Simulation summary

bixbyite In2O3 (Ia-3), interstitial N, charge +2, spin 1/2, about C1 symmetry, nucleus: In with 5 O at 2.08 to 2.20 Å, 3.49 Å from the atom with the most spin / r2SCAN on HSE06 geometries / quadrupole coupling eQVzz/h of ¹¹⁵In: 141 MHz / net spin on the atom (in its Voronoi cell): 0.002 electrons